Simulation summary

GGA-PBEsol predicts that a Nb monomer at a close-packed step on Au(100) (remark: the same calculation in r2SCAN+rVV10 missed its lab check on metal adatoms; the adatom is metastable, as it's lower once it enters or rearranges the surface) has a step-foot adsorption energy, E_ads = E(slab+atom) − E(slab) − E(atom) of -5.594 eV. ωB97M-V//ωB97X-D3(BJ) predicts that gaseous WOCl4(thf) (name: tetrachlorooxo(tetrahydrofuran)tungsten) has an energy of the optimised anion relative to the vertically formed anion of -0.26 eV. rev-vdW-DF2 predicts that the band of the symmetric N-C stretch of CH3 bonded to N (2 modes per cell) at the reacting site after the step O-SiMe3* + ZrCp(NMe2)3 → O-Zr(C5H5)(NMe2)2* + SiMe3(NMe2) (earlier: SiMe3(NMe2) binds at O-H and loses NMe2 as HNMe2) on α-cristobalite SiO2(101) with 4.9 single silanols per nm² (1.6 nm² cell) (remark: not checked against measurements; the product may have lower forms) has an IR intensity per cell with the field normal to the surface of 17 km/mol. r²SCAN+rVV10//rev-vdW-DF2 predicts that CH3CHCH adsorbed on Al/Cu-terminated θ-CuAl2 (101) slab (remark: the same calculation in rev-vdW-DF2 missed its lab check) has a formation energy ΔE_f with respect to gaseous CH4 and H2 of 2.60 eV. HSE predicts that an Ir_Ga center in CuAu-type In0.5Ga0.5As (chemically ordered alloy, most stable configuration at every charge state) (remark: the spin is unsure; not checked against measurements) has a hydrostatic strain-induced shift in formation energy for charge state q = 0 at ΔV/V = -1.5% of -22 meV, a hydrostatic strain-induced shift in formation energy for charge state q = 0 at ΔV/V = +1.5% of 22 meV, a formation energy at -2% (001) biaxial strain relative to the unstrained crystal, q = 0 of 99 meV, a formation energy at +2% (001) biaxial strain relative to the unstrained crystal, q = 0 of -87 meV, a formation enthalpy change of the defect in charge state 0 with uniaxial loading along the tetragonal-cell [100] direction to -1% strain, preferred orientation of 24 meV and a formation enthalpy change of the defect in charge state 0 with uniaxial loading along the tetragonal-cell [100] direction to +1% strain, preferred orientation of -22 meV. r²SCAN+rVV10 with HSE06 band edges predicts that a Nb_In center in ordered In0.75Al0.25As in #215 (atomically ordered alloy, each species in equilibrium with its pure elemental phase) (remark: not checked against measurements) has a formation energy ΔE_f with the Fermi level at the center of the bandgap of 1.35 eV and a q minimizing the formation energy E_f(q) at E_F = E_g/2 above the VBM of 1 e. HSE gives a Be_Al center in AlN (M_tot = 1 μ_B at q = 0, M_tot = 0 μ_B at q = -1) (remark: such energies were too low in their lab check) a vertical emission energy for radiative electron capture at charge state 0 of 3.30 eV and a vertical absorption energy for exciting a valence band electron to the defect at charge 0 of 2.30 eV. LAK on r²SCAN geometries gives an O atom (bonded to 2 Ga and 1 Zn at 1.84 to 1.94 Å) in non-crystalline Ga-Zn oxide of metal composition Ga:Zn = 1:5 (defect-free, melt-quenched sample 7) (remark: such values missed their lab check; a learned potential made the glass) a nuclear quadrupole coupling constant C_Q of ¹⁷O of 5.05 MHz.